{"compound": "triclinic Sr2AlGeAs", "space_group": "P-1, triclinic", "system": "Ge_Al^{×} center, 30-atom cell", "method": "DFT (r2SCAN)", "theoretical energy gap between occupied and unoccupied states [eV]": 0.000}
{"compound": "monoclinic Mg2TaN3", "space_group": "C2/m, monoclinic", "system": "Mo_Ta center, 1 in 6", "method": "DD-RSH-CAM", "theoretical energy gap between occupied and unoccupied states [eV]": 1.366, "total spin moment per cell [Bohr magnetons]": 1}
{"compound": "monoclinic Sn6Ge7Si3", "space_group": "Pm, monoclinic", "system": "Si_i^{×} center, 32-atom cell", "method": "SCAN", "theoretical energy gap between occupied and unoccupied states [eV]": 0.000}
{"compound": "titanium diselenide", "system": "atomically thin sheet", "method": "HSEsol", "theoretical energy gap between occupied and unoccupied states [eV]": 0.103}
{"compound": "CdSn5O6", "space_group": "P1", "system": "Sb substituting for Sn (site 3 of 5), 1 in 15", "method": "rVV10", "theoretical energy gap between occupied and unoccupied states [eV]": 0.000}
{"compound": "chalcostibite copper antimony disulfide", "system": "I_S center (4-fold site), 12.5% I", "method": "hybrid DFT (HSE06)", "theoretical energy gap between occupied and unoccupied states [eV]": 0.000}
{"compound": "monoclinic InGa4AlSb6", "space_group": "Pm, monoclinic", "system": "V_Ga^{×} center (site 3 of 4), 24-atom cell", "method": "DFT (PBEsol)", "theoretical energy gap between occupied and unoccupied states [eV]": 0.000}
{"compound": "trigonal Hf4TiS4Se6", "space_group": "P3m1, trigonal", "system": "V_S^{×} center (site 1 of 4), 45-atom cell", "method": "r2SCAN+D3(BJ)", "theoretical energy gap between occupied and unoccupied states [eV]": 0.000}
{"compound": "rhombohedral Cd7Se6Te", "space_group": "R3m, rhombohedral", "system": "V_Cd^{×} center (site 7 of 7), 42-atom cell", "method": "hybrid DFT (HSE06)", "theoretical energy gap between occupied and unoccupied states [eV]": 0.000}
{"compound": "monoclinic Ti2PtPdGe2", "space_group": "Pm, monoclinic", "system": "V_Ge^{×} center (site 6 of 8), 48-atom cell", "method": "hybrid DFT (HSE06)", "theoretical energy gap between occupied and unoccupied states [eV]": 0.197}
{"compound": "Ta2S", "system": "P_S center in a sheet, 1 in 8", "method": "DFT (r2SCAN)", "theoretical energy gap between occupied and unoccupied states [eV]": 0.000}
{"compound": "monoclinic CdHgSeTe", "space_group": "P2, monoclinic", "system": "Al_Cd center (next to 1 Se and 3 Te), 1 in 6", "method": "DFT (PBEsol)", "theoretical energy gap between occupied and unoccupied states [eV]": 0.000}
{"compound": "orthorhombic Tl2SnTe5", "space_group": "Fmmm, orthorhombic", "system": "As_Te center (site 2 of 4), 1 in 20", "method": "DFT (PBEsol)", "theoretical energy gap between occupied and unoccupied states [eV]": 0.000}
{"compound": "Ru3Sn7", "space_group": "Im-3m", "system": "Fe substituting for Sn (7-fold site), 1 in 28", "method": "HSE12s", "theoretical energy gap between occupied and unoccupied states [eV]": 0.000, "maximum local spin moment [Bohr magnetons]": 3.833}
{"compound": "triclinic BaPdI4O12", "space_group": "P1, triclinic", "system": "Sn_I center (site 3 of 4), 8.33% Sn", "method": "hybrid DFT (HSE06)", "theoretical energy gap between occupied and unoccupied states [eV]": 1.868, "total spin moment per cell [Bohr magnetons]": 1, "maximum local spin moment [Bohr magnetons]": 0.420}
{"compound": "trigonal TlCoBiCl6", "space_group": "P312, trigonal", "system": "S_Cl center, 1 in 18", "method": "HISS", "theoretical energy gap between occupied and unoccupied states [eV]": 2.381, "total spin moment per cell [Bohr magnetons]": 10, "maximum local spin moment [Bohr magnetons]": 2.769}